DFT results

Crystal	Case	Functional	Remark	Result
amorphous In-Zn mixed oxide with a molar In-to-Zn ratio of 1:5	Zn atom (bonded to 4 O; 3.31 Å from the defect) at an O vacancy (charge +2; the missing O was bonded to 1 In and 2 Zn; nearest metals In at 2.1 Å, Zn at 2.3 Å, Zn at 2.4 Å, Zn at 3.1 Å and Zn at 3.1 Å)	LAK on r2SCAN geometries	such values missed their lab check; a learned potential made the glass	⁶⁷Zn quadrupole coupling C_Q (eQV_zz/h) 31.5 MHz
amorphous In-Zn oxide (In:Zn = 1:3)	Zn atom (bonded to 4 O; 3.68 Å from the defect) at an O vacancy (charge +2; the missing O was bonded to 1 In and 2 Zn; nearest metals Zn at 2.2 Å, In at 2.2 Å, Zn at 2.2 Å, Zn at 2.5 Å and Zn at 2.8 Å)	HSE06 on r2SCAN geometries	such values missed their lab check; a learned potential made the glass	⁶⁷Zn quadrupole coupling C_Q (eQV_zz/h) 20.2 MHz
amorphous Ga-Zn mixed oxide with a molar Ga-to-Zn ratio of 1:1	Zn atom (bonded to 4 O; 3.97 Å from the defect) at an O vacancy holding one H (charge +1; as H on metal; the missing O was bonded to 2 Ga and 1 Zn; nearest metals Ga at 1.5 Å, Ga at 2.1 Å, Zn at 2.3 Å, Ga at 3.3 Å and Ga at 3.4 Å)	DFT-r2SCAN	such values missed their lab check; a learned potential made the glass	⁶⁷Zn quadrupole coupling C_Q (eQV_zz/h) -26.0 MHz; η (EFG) 0.48
amorphous Ga-Zn mixed oxide with a molar Ga-to-Zn ratio of 1:5	Zn atom (bonded to 3 O at 1.89 to 1.93 Å), defect-free, melt-quenched sample 5	DFT-r2SCAN	such values missed their lab check; a learned potential made the glass	⁶⁷Zn quadrupole coupling C_Q (eQV_zz/h) 52.0 MHz; η (EFG) 0.23